First-principles data

r²SCAN predicts that a regular C-C bond with added 2 F near the interface of SiO2 on the polar faces of 4H-SiC (model 4) (1.1 Å inside 4H-SiC from interface 1, SiO₂/4H-SiC on the (0001) Si face) (remark: one site in one model; the defect moves or rebonds away from this site; not checked against measurements) has a binding energy (positive if bound) relative to 2 separate atoms of interstitial F 7.2 Å into the 4H-SiC (Fermi level at the VBM of 4H-SiC) of 5.29 eV and a binding energy (positive if bound) relative to 2 separate atoms of interstitial F 7.2 Å into the 4H-SiC (Fermi level at mid-gap of 4H-SiC) of 5.23 eV.